First-principles data

DFT-LDA run on Al₈Se₇S (space group Pm) (remark: doubtful) finished: me* = 0.40 m_e